First-principles data

Compound & Case & Functional & Remark & Result \\
\hline
the gas-phase reaction WOF → WO + F & - & ωB97M-V//PBE0-D3(BJ) & spin-orbit coupling is treated only roughly; a ground state's spin is unsure & reaction enthalpy at 298 K 563.6 kJ/mol \\
gas-phase reaction AsCl3 + H2O → AsCl2(OH) + HCl & - & PBE0-D3(BJ) & not checked against measurements & reaction enthalpy at 298 K 20.0 kJ/mol; reaction entropy at 298 K and 1 bar 3 J/(mol K) \\
gas-phase reaction RuCp(allyl)(CO) + H2 → RuCpH(CO) + propene & - & ωB97M(2)//PBE0-D3(BJ) & not checked against measurements & reaction enthalpy at 298 K 151.7 kJ/mol \\
gas-phase reaction TaF4(OEt) → TaF4(OH) + C2H4 & - & ωB97M(2)//PBE0-D3(BJ) & not checked against measurements & reaction enthalpy at 298 K 77.1 kJ/mol \\
gas-phase reaction MgCp2 + H2O → MgCp(OH) + CpH & - & ωB97M(2)//PBE0-D3(BJ) & not checked against measurements & reaction enthalpy at 298 K 39.8 kJ/mol \\
gas-phase reaction Se(OtBu)2 → Se(OH)(OtBu) + Me2C=CH2 & - & ωB97M(2)//PBE0-D3(BJ) & not checked against measurements & reaction enthalpy at 298 K 77.4 kJ/mol \\
gas-phase protolysis Pt(MeCp)(CH3)3 + HN(CH3)2 → Pt(N(CH3)2)(MeCp)(CH3)2 + CH4 & - & PW6B95-D3(BJ)//ωB97X-D3(BJ) & the same calculation in ωB97M-V missed its lab check on transition metals' reaction enthalpies & reaction enthalpy at 298 K 16.9 kJ/mol \\
gas-phase reaction Rh(CH2CHCHCH2)Cp → RhCp + CH2CHCHCH2 & - & PBE0-D3(BJ) & not checked against measurements & reaction enthalpy at 298 K 325.1 kJ/mol; reaction entropy at 298 K and 1 bar 201 J/(mol K) \\
gas-phase reaction MoHBr4 → MoBr3 + HBr & - & CCSD(T)//PBE0-D3(BJ) & not checked against measurements & reaction enthalpy at 298 K 56.1 kJ/mol \\
exchange reaction SiHCl$_{3}$(g) + Zn(C$_{2}$H$_{5}$)$_{2}$(g) → SiHCl$_{2}$CH$_{2}$CH$_{3}$(g) + Zn(C$_{2}$H$_{5}$)Cl(g) & - & PW6B95-D3(BJ)//ωB97X-D3(BJ) & not checked against measurements & reaction enthalpy at 298 K -92.1 kJ/mol \\
gas-phase oxidative addition Ru(chd)(CO)2 + SiH4 → RuH(SiH3)(chd)(CO)2 & chd: 1,3-cyclohexadiene & PW6B95-D3(BJ)//ωB97X-D3(BJ) & the same calculation in ωB97M-V missed its lab check on transition metals' reaction enthalpies; the bond is only partly broken in the product & reaction enthalpy at 298 K -97.1 kJ/mol \\
gas-phase reaction SiH3(OiPr) → SiH4 + Me2CO & - & ωB97M-V//PBE0-D3(BJ) & not checked against measurements & reaction enthalpy at 298 K 130.9 kJ/mol; Gibbs energy of reaction at 298 K and 1 bar 89 kJ/mol; Gibbs energy of reaction at 500 K and 1 bar 60 kJ/mol; Gibbs energy of reaction at 700 K and 1 bar 31 kJ/mol \\